First-principles data

[DFT (PBEsol)] CoCuAl3 [P3m1]: compression modulus = 134 GPa
[PET-OMAD-S (machine-learned potential)] CdAg₂Zr [#225]: compression modulus = 109 GPa